[PBEsol] GaAlAs₂ [Pmm2], fixed GaAlP₂ cell: calculated E_gap = 1.0 eV
[PBEsol] Rb₂LuGaCl₆ [R-3] (remark: doubtful): orientationally averaged effective hole mass (harmonic average) = 0.812 m0
[HSE06] CsAcSeTe [R3m]: minimum optical phonon frequency ω_min at the Γ point (imaginary modes negative) = 45.89 cm⁻¹
[PBEsol] KNaZn₂As₂ [P-3m1] (remark: without LO-TO splitting): maximum zone-center phonon frequency (no LO-TO splitting) = 251 cm⁻¹
[r²SCAN] RuCu₃ [Cmmm]: minimum optical phonon frequency ω_min at the Γ point (imaginary modes negative) = 76.92 cm⁻¹, e-ph coupling constant = 0.200, electronic mean free path at T = 300 K = 20.12 nm
[DD-r2SCANH] RaMgPH [P3m1], fixed RaMgAsH cell: calculated E_gap = 3.0 eV
[optB88-vdW] silver indium selenide (AgInSe₂) [R-3m], +1.5% (11-20) biaxial strain, out-of-plane dimension fixed: density of states within about 0.2 eV of the Fermi energy = 0.330 states/eV per atom, mean carrier speed at the Fermi energy = 3.712 10⁵ m/s
[PBEsol] TiCu₂Al [P4/mmm]: electrical resistivity at 300 K = 27 μΩ cm